First-principles data

We ran rev-vdW-DF2//r2SCAN+rVV10 on the etch step (*Si)2(*SiBr)SiBr + F(g) → (*Si)2SiBrF + *SiBr• (F• breaking the Si-Si dimer bond) on Si(100)-(2×1), with one Br on each dimer atom (1.18 nm² cell) (remark: not checked against measurements; other bonds change too) and found that its reaction energy relative to the separated reactants is -3.32 eV.
When the reaction cyclo[CH(Si)CHCHCHCH]* → (Cp)* + Si* on Co/Si-terminated CoSi2(110) is calculated with harmonic transition-state theory on optB88-vdW//rev-vdW-DF2 (remark: the same calculation in rev-vdW-DF2 missed its lab check on barriers), the log10 of the forward rate constant in s⁻¹ at 200 °C is 6.4, the log10 of the forward rate constant in s⁻¹ at 300 °C is 7.5, the log10 of the forward rate constant in s⁻¹ at 400 °C is 8.3 and the common logarithm of the rate constant of the back reaction in s⁻¹ per site, at 300 °C and unit coverages is 8.3.